Q: What does RPBE on rescaled r²SCAN geometries give for Ta2Si in I4/mcm (remark: not checked against measurements)?
A: The bulk ballistic conductance per unit area along [100] at 300 K is 0.401 ×10¹⁵ S/m².

Task: estimate the RPBE on rescaled r²SCAN geometries result for Al₂Pt in Fm-3m, cubic (remark: not checked against measurements).
Answer: bulk ballistic conductance per unit area along [110] at 300 K 0.865 ×10¹⁵ S/m²